Computed values

Within HSE06, Ag1 Cd1 O8 S2 (C2/m) is found to have a calculated VBM–CBM gap of 1.5 eV.

Within HSE06, Cu1 Ge1 Nd3 S7 (P6_3) (remark: 4f levels left out) is found to have a calculated VBM–CBM gap of 2.6 eV.

Pb2(BO3)F (P63/m) was studied in HSE06, where its calculated VBM–CBM gap equals 4.4 eV.

As1 Cs1 Tl1 (C2/m) was studied in HSE06, where its calculated VBM–CBM gap equals 0.4 eV.